DFT results

r²SCAN gives ordered Hf₀.₅Zr₀.₅RuSb [P4̄m2, tetragonal] (uniaxially strained by -1.2% along [110]) a cell parameter a of 4.436 Å, a unit-cell parameter c of 6.326 Å, a density ρ of 9.546 g/cm³, a mean nearest-neighbor separation of 2.721 Å, a distance from hafnium to the closest atom in its first coordination shell of 2.717 Å and a maximum first-shell bond length around hafnium of 2.717 Å.

PET-OMAD-S (machine-learned potential) predicts that W2Ru5Ag [Amm2] has an atomic volume of 14 Å³ per atom.